amorphous ternary oxide containing indium and zinc in a mole ratio of 1 to 2, O atom (bonded to 2 In and 2 Zn; 2.74 Å from the defect) at an O vacancy holding two H (charge +2; as one H on metal and a hydroxyl; the missing O was bonded to 2 In and 2 Zn; nearest metals In at 2.1 Å, Zn at 2.1 Å, Zn at 2.4 Å, In at 2.8 Å and Zn at 3.0 Å)
functional: LAK on r²SCAN geometries
remark: such values missed their lab check; a learned potential made the glass; the sign means little, as η is near 1
¹⁷O C_Q: 1.62 MHz

Bi/Cl/Si(100)-(2×1) (single Bi adatom, one Cl per dimer atom)
functional: HSE06+D3(BJ)//r²SCAN+rVV10
remark: the same calculation in r2SCAN+rVV10 missed its lab check on metal adatoms; the adatom is metastable, as it's lower once it enters or rearranges the surface
ΔE_ads from the free atom (negative = exothermic): -0.253 eV

antipolar orthorhombic (Pbca) ZrO2 doped with 12.5 cat.% Al, charge-compensated by oxygen vacancies on 3.12% of the O sites, clamped to the polar phase's (111) plane at 0% biaxial strain, in its own lowest orientation, one quasi-random Zr28Al4O62 cell
functional: r²SCAN+rVV10
average volume per cation: 32.93 Å³
half the trace of the in-plane stress tensor (tensile positive): 0.2 GPa

a free-standing (210) film of 8 cation layers cut from antipolar orthorhombic (Pbca) Hf0.5Zr0.5O2, indexed on a 10.0 × 5.2 × 5.1 Å cell, Hf and Zr in alternate planes, with 6 H2O taken up on each face per 73 Å² cell
functional: one-shot HSE06 on r²SCAN+rVV10 orbitals and geometries
remark: not checked against measurements; sensitive to the arrangement of H; the k-mesh can miss a band edge
electron affinity Eea of the termination with the higher vacuum energy, using the bulk conduction band edge: 1.44 eV
depth of the bulk conduction band minimum below vacuum on the lower-vacuum-level side: 1.28 eV

cation-codoped polar orthorhombic HfO2 containing La (3.12% of cation sites) and P (3.12% of cation sites), stress-free, one quasi-random Hf30LaPO64 cell
functional: HSE06 hybrid DFT
remark: not checked against measurements
theoretical energy band gap (counting any defect levels): 5.9 eV

a-SiO2 with 4.1 surface OH sites per nm², band of the antisymmetric C-H stretch of CH3 bonded to Si (4 modes per cell) at the reacting site after the step O-H* + SiMe3(OMe) → O-SiMe2(OMe)* + CH4, 1.5 nm² cell
functional: DFT (PBEsol)
remark: one small patch, and a learned potential made the glass; the product may have lower forms
avg. bond length (stretching bonds): 1.103 Å

3-atom Mg cluster on the β-Si3N4(10-10) surface with NH2 and NH groups at 4.5 and 4.5 per nm², respectively, unreacted with the surface
functional: rev-vdW-DF2
remark: the same calculation in r2SCAN+rVV10 missed its lab check; the flat form isn't level
energy of the heaped or upright form relative to the flat-lying form: 0.17 eV

Ca and Ti co-doped wurtzite Al0.67Sc0.33N (8.33% and 8.33% of cation sites, respectively), stress-free, one quasi-random Al24Sc16Ti4Ca4N48 cell
functional: r²SCAN+rVV10
remark: this method missed its lab check
electronic dielectric constant in the basal plane: 5.43
electronic contribution-only relative permittivity ε∞,33, 3 ∥ c: 5.72

bimolecular gas-phase O-transfer step from RhCl(PF3)2 + N2O to RhOCl(PF3)2 + N2
functional: r²SCAN-D4//ωB97X-D3(BJ)
remark: the same calculation in ωB97M-V missed its lab check on activation energies; spin-contaminated; a lower saddle may exist; a far lower saddle may exist
activation enthalpy ΔH‡ at 298 K for the singlet pathway from isolated reactants: 124.1 kJ mol⁻¹

amorphous ternary oxide containing indium and zinc in a mole ratio of 5 to 1, O atom (bonded to 4 In at 2.08 to 2.47 Å), defect-free, quenched sample 6
functional: LAK on r²SCAN geometries
remark: such values missed their lab check; a learned potential made the glass
¹⁷O C_Q: -3.09 MHz

B and Y co-doped wurtzite AlN (4.17% and 4.17% of cation sites, respectively), stress-free, one quasi-random Al44B2Y2N48 cell, uniform polarization reversal through the layered hexagonal structure
functional: r²SCAN+rVV10
remark: this method missed its lab check; real films switch at far lower fields
intrinsic Ec from the steepest slope of the path (forward): 32.6 MV/cm
intrinsic Ec from the steepest slope of the path (backward): 34.0 MV/cm

amorphous ternary oxide containing gallium and zinc in a mole ratio of 1 to 1, O atom (neighbours Ga at 1.80 Å (which has 4 O), Ga at 1.84 Å (4 O), Zn at 1.96 Å (4 O)), defect-free, quenched sample 5
functional: HSE06 ΔSCF on r²SCAN geometries
remark: not checked against measurements; a learned potential made the glass
ΔEB(O 1s) with respect to the pristine-film O average: -0.08 eV